Q: What does DFT (LDA) give for Hf2 O8 Ti1 Zr1 [I-4]?
A: The calculated band gap is 3.37 eV.

Q: What does DFT-PBE give for Pb substituting for Zr in HfZrN2 [P4/mmm] (under +1% of biaxial strain in the (001) plane, 25% Pb)?
A: The density of states within about 0.4 eV of the Fermi level is 0.295 states/eV per atom.